DFT results

Task: estimate the DFT (r2SCAN) result for triclinic Cu2ZnSiSeS3 [P1].
Answer: K0 83 GPa

Q: What does r2SCAN+rVV10 give for Sb3O4F [P21/c]?
A: The K0 is 29 GPa.

Task: estimate the r2SCAN+rVV10 result for sulvanite Cu3NbTe4 [P-43m].
Answer: K0 38 GPa

Q: What does DFT (r2SCAN) give for orthorhombic Pt31AuS32 [Immm]?
A: The K0 is 142 GPa.